First-principles data

Compound	Symmetry	Method	Plasma frequency [eV]	Rms Fermi velocity [×10⁵ m/s]	Resistivity times mean free path [×10⁻¹⁶ Ω m²]	Lowest plasma frequency [eV]	Highest plasma frequency [eV]	Resistivity times mean free path along best axis [×10⁻¹⁶ Ω m²]
Mn2Fe2Co2GaAl	P-4m2	DFT-r2SCAN	3.22	2.83	14.5	3.17	3.32	14.4